{"compound": "SrPd5(10-10) on TaN(10-10) [P-62m]", "method": "r2SCAN+rVV10", "work of separation W_sep [J/m2]": 4.14, "shortest distance across the interface [angstrom]": 2.09, "contact potential Vc [eV]": 0.68}